{"formula": "cubic copper (Cu)", "sg": "Fm-3m, #225", "case": "Zr_Cu-C_i pair, supercell of 108 sites, pair distance 4.10 Å, 1 shared host neighbour, C with 6 neighbouring Cu", "xc": "PBEsol on rescaled r2SCAN geometries", "remark": "not checked against measurements", "binding energy (positive for attraction) [eV]": -0.015}
{"formula": "Hf/1H-MoS2 free-standing monolayer with one S2 double vacancy, both S atoms of a column removed (one Hf atom)", "xc": "HSE06+rVV10 on r2SCAN+rVV10 geometries", "remark": "the same calculation in r2SCAN+rVV10 missed its lab check", "E_ads at the most favorable site, referenced to the isolated atom, positive for binding [eV]": 6.78, "saddle-point energy for permeation relative to the free atom [eV]": -3.20, "ΔE at the most stable site, relative to an adatom on the defect-free sheet [eV]": -4.14, "energy relative to an adatom on the pristine sheet at the transition state for passing through [eV]": -0.57}